First-principles data

DFT-r2SCAN gives Zn2MoO5 (space group C2/c) an atomic volume of 14 Å^3/atom.

DFT-r2SCAN predicts that TiFe2ZnC2 (space group P63/mmc) has an atomic volume of 10 Å^3/atom.

r2SCAN+U predicts that V3Si2O5(OH)4 (space group P31m) has an atomic volume of 10 Å^3/atom.

r2SCAN+U predicts that NiGeRuO5 (space group No. 9) has an atomic volume of 10 Å^3/atom.